{"compound": "a-SiO₂ (4.1 OH/nm²)", "system": "band of the antisymmetric C-H stretch of CH2 bonded to C and N (2 modes per cell) at the reacting site before the step O-H* + O-Hf(NEtMe)3* → (O)2Hf(NEtMe)2* + HNEtMe (earlier: Hf(NEtMe)4 binds at O-H and loses NEtMe as HNEtMe), 1.5 nm² cell", "method": "rev-vdW-DF2", "remark": "one small patch, and a learned potential made the glass", "mean length of the stretching bonds [Å]": 1.111}
{"compound": "clean Si(111)-2×2 with adatoms", "system": "band of the Si-H stretch of SiH bonded to four Si (one mode per cell) at the reacting site after the step PH3(g) → PH2* + H* (at an adatom and the nearest rest atom (bare Si and bare Si)), 1.5 nm² cell", "method": "PBEsol", "remark": "the product may have lower forms", "mean length of the stretching bonds [Å]": 1.511}